Calculated properties

1. thermal ALD of Mo on Mo(110) from Mo(PhMe)2, then H2, doses: 10 Pa for 2 s then 100 Pa for 10 s, with 5 s purges: a mean-field microkinetic model on optB88-vdW//rev-vdW-DF2 (worse than guessing on published processes) (remark: this model missed its lab check; the model has no sink for the precursor's carbon, so any that stays limits growth; no growth of Mo, with solid MoC favoured; that may be false, as this functional puts deposition too far uphill; the lack of growth may be false, as a ligand can't leave in the model) net Mo growth per cycle (100 °C) 0.00 atoms/nm²